HSEsol run on (100)-oriented Co1 Si1 Sr1 surface (P4/nmm, #129), 7.7 Å film (remark: doubtful: it includes the strain energy of another functional's geometry) finished: surface energy σ = 1.29 J/m²
DFT (PBEsol) run on (100)-oriented Pt2 Sc1 Zn1 surface (I-4m2, #119), 5.7 Å film finished: density of states within about 0.2 eV of the Fermi energy = 0.698 states/eV per atom
DFT (r2SCAN) run on Mg3 Sn1 Zn2 (P4/mmm, #123), neutral vacancy on the Zn sublattice, 54-atom cell, from the pure elements finished: formation energy E_f = 0.29 eV
DFT (r2SCAN) run on Br2 S2 Zr1, two-dimensional crystal finished: valence band maximum below the vacuum level = 6.44 eV
PET-OMat-S (machine-learned potential) run on Al1 Ga3 Mn16 Ti4 (P-43m, #215) finished: θD from elastic constants = 431.1 K
hybrid DFT (HSE06) run on N6 Ru1 Ti3 Zr2 (C2/m, #12) finished: theoretical bandgap = 0.00 eV
hybrid DFT (HSE06) run on LaPd9In2 (P4/mmm) finished: density of states within about 0.4 eV of the Fermi energy = 0.369 states/eV per atom
hybrid DFT (HSE06) run on calcium diselenite (CaSe2O5) (C2/c, #15), (001)-oriented surface, 13.4 Å film finished: valence band maximum below the vacuum level = 7.34 eV
DFT (PBEsol) run on (010)-oriented Pd13 Sn2 surface (P-1, #2), 11.9 Å film finished: work function Φ = 4.79 eV
DFT (r2SCAN) run on (101)-oriented Pd5 Zn4 Zr1 surface (P4/mmm, #123), 11.8 Å film (remark: doubtful) finished: density of states within about 0.2 eV of the Fermi energy = 0.439 states/eV per atom
HSE06+D3(BJ) run on Hf2 Se3 Te3 V1 (Cm, #8) finished: maximum local spin moment = 1.856 μB
hybrid DFT (HSE06) run on Al2 Si1 Zr1 (I4/mmm, #139) finished: density of states within about 0.2 eV of the Fermi energy = 0.304 states/eV per atom, avg. Fermi velocity vF = 7.008 10⁵ m/s